CaCu2Al (P6_3/mmc) by hybrid DFT (HSE06) (remark: doubtful) -> mean density of states in a window of roughly ±0.4 eV centred on EF 0.388 states/eV per atom